reaction Si(OH)₂(NH₂)(OSiH₃) + H₃PO₄ → Si(OH)₂(NH₂)(OP(O)(OH)₂) + SiH₃(OH) in aqueous solution, 1 M in pure H2O, no dissociation, no explicit solvent waters by r2SCAN-D4/SMD//B3LYP-D4 (remark: checked against only a few measurements) → ΔG at 25 °C -4.4 kJ/mol
aqueous reaction CH6O6Si4 (SMILES C[Si]12O[SiH]3O[SiH](O[SiH](O3)O1)O2) + H3PO4 → CH9O10PSi4 (SMILES C[Si]1(OP(=O)(O)O)O[SiH]2O[SiH](O)O[SiH](O2)O1), 1 M in pure H2O, no dissociation, no explicit solvent waters by DLPNO-CCSD(T)/CBS//B3LYP-D4 plus ωB97M-V/SMD solvation (remark: checked against only a few measurements) → ΔG at 25 °C -50.7 kJ/mol
the aqueous reaction HF + Si(OH)3(CH2NH2) → CH3(NH2) + SiF(OH)3, undissociated molecules at 1 mol/L in pure water, no explicit solvent by PBE0-D3(BJ)/SMD//B3LYP-D4 (remark: checked against only a few measurements; the continuum hydrates HF too weakly) → ΔG at 25 °C -146.1 kJ/mol
the aqueous reaction H2O + Sn(OH)3(OSi(OH)3) → Si(OH)4 + Sn(OH)4, undissociated molecules at 1 mol/L in pure water, no explicit solvent by LC-ωPBE-D3(BJ)/SMD//B3LYP-D4 (remark: checked against only a few measurements) → ΔG at 25 °C -4.6 kJ/mol
the aqueous reaction HF + SiH(OH)(SiH3)2 → SiHF(SiH3)2 + H2O, undissociated molecules at 1 mol/L in pure water, no explicit solvent by DLPNO-CCSD(T)/CBS//B3LYP-D4 plus ωB97M-V/SMD solvation (remark: checked against only a few measurements; the continuum hydrates HF too weakly) → ΔG at 25 °C -31.5 kJ/mol
solution-phase reaction HF + SiH₂(SiH₃)₂ → SiHF(SiH₃)₂ + H₂ (solvent: water), 1 M in pure H2O, no dissociation, no explicit solvent waters by r2SCAN-D4/SMD//B3LYP-D4 (remark: checked against only a few measurements; the continuum hydrates HF too weakly) → ΔG at 25 °C -78.0 kJ/mol
solution-phase reaction HF + Ge(OH)₃(GeH₃) → GeH₄ + GeF(OH)₃ (solvent: water), 1 M in pure H2O, no dissociation, no explicit solvent waters by ωB97M-V/SMD//B3LYP-D4 (remark: checked against only a few measurements; the continuum hydrates HF too weakly) → ΔG at 25 °C -31.4 kJ/mol, electronic energy of reaction -22.8 kJ/mol
solution-phase reaction H₂O + Zr(OH)₃(NH₂) → NH₃ + Zr(OH)₄ (solvent: water), 1 M in pure H2O, no dissociation, no explicit solvent waters by PBE0-D3(BJ)/SMD//B3LYP-D4 (remark: checked against only a few measurements) → ΔG at 25 °C -60.2 kJ/mol
solution-phase reaction H₂O + GeH₂(OH)(GeH₃) → H₂ + GeH(OH)₂(GeH₃) (solvent: water), 1 M in pure H2O, no dissociation, no explicit solvent waters by r2SCAN-D4/SMD//B3LYP-D4 (remark: checked against only a few measurements) → ΔG at 25 °C -26.6 kJ/mol
the aqueous reaction HF + InCl2(AsH2)(H2O) → AsH3 + InFCl2(H2O), undissociated molecules at 1 mol/L in pure water, no explicit solvent by DLPNO-CCSD(T)/CBS//B3LYP-D4 plus ωB97M-V/SMD solvation (remark: checked against only a few measurements; the continuum hydrates HF too weakly) → ΔG at 25 °C 16.5 kJ/mol
reaction CH₃C(O)OOH + [SiH(OH)(BH₃)(SiH₃)]⁻ → CH₃COOH + [Si(OH)₂(BH₃)(SiH₃)]⁻ in aqueous solution, 1 M in pure H2O, no dissociation, no explicit solvent waters by DLPNO-CCSD(T)/CBS//B3LYP-D4 plus ωB97M-V/SMD solvation (remark: checked against only a few measurements) → ΔG at 25 °C -443.8 kJ/mol
solution-phase reaction H₂O₂ + SiH₂(OH)(PH₂) → H₂O + SiH₂(OH)(OPH₂) (solvent: water), 1 M in pure H2O, no dissociation, no explicit solvent waters by ωB97M-V/C-PCM//B3LYP-D4 (remark: checked against only a few measurements) → ΔG at 25 °C -402.4 kJ/mol
solution-phase reaction HF + SiF(NHSiH₃)₃ → SiF₂(NHSiH₃)₂ + SiH₃(NH₂) (solvent: water), 1 M in pure H2O, no dissociation, no explicit solvent waters by LC-ωPBE-D3(BJ)/SMD//B3LYP-D4 (remark: checked against only a few measurements; the continuum hydrates HF too weakly) → ΔG at 25 °C -59.2 kJ/mol
solution-phase reaction H₂O + Si(OH)₂(CH₂Cl)(OSiH₃) → SiH₃(OH) + Si(OH)₃(CH₂Cl) (solvent: water), 1 M in pure H2O, no dissociation, no explicit solvent waters by ωB97M-V/C-PCM//B3LYP-D4 (remark: checked against only a few measurements) → ΔG at 25 °C 7.4 kJ/mol
aq. reaction yielding H₂O + Si(OH)₂(OSiH₃)(OP(O)(OH)₂) from H₃PO₄ + Si(OH)₃(OSiH₃), 1 M in pure H2O, no dissociation, no explicit solvent waters by ωB97M-V/C-PCM//B3LYP-D4 (remark: checked against only a few measurements) → ΔG at 25 °C 10.6 kJ/mol
the aqueous reaction HF + In(OH)2(NHInF(OH)(H2O))(H2O) → In(OH)2(NH2)(H2O) + InF2(OH)(H2O), undissociated molecules at 1 mol/L in pure water, no explicit solvent by ωB97M-V/SMD//B3LYP-D4 (remark: checked against only a few measurements; the continuum hydrates HF too weakly) → ΔG at 25 °C -30.0 kJ/mol, electronic energy of reaction -13.5 kJ/mol
the aqueous reaction H2O + SiH(GeH3)2(SiH3) → SiH(OH)(GeH3)2 + SiH4, undissociated molecules at 1 mol/L in pure water, no explicit solvent by DLPNO-CCSD(T)/CBS//B3LYP-D4 plus ωB97M-V/SMD solvation (remark: checked against only a few measurements) → ΔG at 25 °C -57.1 kJ/mol
reaction Si(OH)₃(OB(OH)₂) + H₂O₂ = B(OH)₂(OOH) + Si(OH)₄ (aqueous, as written), 1 M in pure H2O, no dissociation, no explicit solvent waters by DLPNO-CCSD(T)/CBS//B3LYP-D4 plus ωB97M-V/SMD solvation (remark: checked against only a few measurements) → ΔG at 25 °C 6.0 kJ/mol
aqueous reaction HF + Si(OH)2(NHSiH3)(OP(O)(OH)2) → SiH3(NH2) + SiF(OH)2(OP(O)(OH)2), 1 M in pure H2O, no dissociation, no explicit solvent waters by DLPNO-CCSD(T)/CBS//B3LYP-D4 plus ωB97M-V/SMD solvation (remark: checked against only a few measurements; the continuum hydrates HF too weakly) → ΔG at 25 °C -63.2 kJ/mol
solution-phase reaction H₂O₂ + GeCl₃(OGeH₃) → GeCl₃(OOH) + GeH₃(OH) (solvent: water), 1 M in pure H2O, no dissociation, no explicit solvent waters by r2SCAN-D4/SMD//B3LYP-D4 (remark: checked against only a few measurements) → ΔG at 25 °C 25.1 kJ/mol
the aqueous reaction H3PO4 + SiH3(NHSiH3) → SiH3(NH2) + P(O)(OH)2(OSiH3), undissociated molecules at 1 mol/L in pure water, no explicit solvent by ωB97M-V/SMD//B3LYP-D4 (remark: checked against only a few measurements) → ΔG at 25 °C -27.4 kJ/mol, electronic energy of reaction -29.9 kJ/mol
the aqueous reaction HF + GeH(GeH3)(SiH3)2 → GeHF(SiH3)2 + GeH4, undissociated molecules at 1 mol/L in pure water, no explicit solvent by ωB97M-V/C-PCM//B3LYP-D4 (remark: checked against only a few measurements) → ΔG at 25 °C -10.7 kJ/mol
solution-phase reaction S(O)₂(OH)(OOH) + Si(OH)(SiH₃)₃ → H₂SO₄ + Si(OH)(SiH₃)₂(OSiH₃) (solvent: water), 1 M in pure H2O, no dissociation, no explicit solvent waters by PBE0-D3(BJ)/SMD//B3LYP-D4 (remark: checked against only a few measurements) → ΔG at 25 °C -511.4 kJ/mol
solution-phase reaction HF + SiF₂(OH)(OSiF₃) → SiF₄ + SiF₂(OH)₂ (solvent: water), 1 M in pure H2O, no dissociation, no explicit solvent waters by PBE0-D3(BJ)/SMD//B3LYP-D4 (remark: checked against only a few measurements; the continuum hydrates HF too weakly) → ΔG at 25 °C -21.1 kJ/mol
the aqueous reaction H2SO4 + In(OH)2(AsH2)(H2O) → S(O)2(OH)(OIn(OH)2(H2O)) + AsH3, undissociated molecules at 1 mol/L in pure water, no explicit solvent by PBE0-D3(BJ)/SMD//B3LYP-D4 (remark: checked against only a few measurements) → ΔG at 25 °C -38.0 kJ/mol
reaction CH₃COOH + Si(NH₂)₄ → Si(NH₂)₃(OC(O)(CH₃)) + NH₃ in aqueous solution, 1 M in pure H2O, no dissociation, no explicit solvent waters by r2SCAN-D4/SMD//B3LYP-D4 (remark: checked against only a few measurements) → ΔG at 25 °C -39.4 kJ/mol
H₃PO₄ + Si(OH)₃(OS(O)₂(OH)) → Si(OH)₃(OP(O)(OH)₂) + H₂SO₄ (aqueous phase), 1 M in pure H2O, no dissociation, no explicit solvent waters by ωB97M-V/C-PCM//B3LYP-D4 (remark: checked against only a few measurements) → ΔG at 25 °C -8.7 kJ/mol
solution-phase reaction H₂O + SiHF(OH)₂ → SiF(OH)₃ + H₂ (solvent: water), 1 M in pure H2O, no dissociation, no explicit solvent waters by ωB97M-V/SMD//B3LYP-D4 (remark: checked against only a few measurements) → ΔG at 25 °C -86.7 kJ/mol, electronic energy of reaction -73.9 kJ/mol
the aqueous reaction HF + P(O)(OH)2(OP(O)(OH)2) → P(O)F(OH)2 + H3PO4, undissociated molecules at 1 mol/L in pure water, no explicit solvent by LC-ωPBE-D3(BJ)/SMD//B3LYP-D4 (remark: checked against only a few measurements; the continuum hydrates HF too weakly) → ΔG at 25 °C -32.3 kJ/mol
the aqueous reaction SiF3(N(SiH3)2) + H2O → SiF3(OH) + SiH3(NHSiH3), undissociated molecules at 1 mol/L in pure water, no explicit solvent by DLPNO-CCSD(T)/CBS//B3LYP-D4 plus ωB97M-V/SMD solvation (remark: checked against only a few measurements) → ΔG at 25 °C -39.1 kJ/mol
aqueous reaction HF + H4O7Si4 (SMILES O[Si]12O[SiH]3O[SiH](O[SiH](O3)O1)O2) → H5FO7Si4 (SMILES O[SiH]1O[SiH]2O[SiH](O1)O[Si](O)(F)O2), 1 M in pure H2O, no dissociation, no explicit solvent waters by r2SCAN-D4/SMD//B3LYP-D4 (remark: checked against only a few measurements; the continuum hydrates HF too weakly) → ΔG at 25 °C -86.2 kJ/mol
the aqueous reaction HF + Si(OH)2(NHSiH3)2 → SiH3(NH2) + SiF(OH)2(NHSiH3), undissociated molecules at 1 mol/L in pure water, no explicit solvent by LC-ωPBE-D3(BJ)/SMD//B3LYP-D4 (remark: checked against only a few measurements; the continuum hydrates HF too weakly) → ΔG at 25 °C -65.3 kJ/mol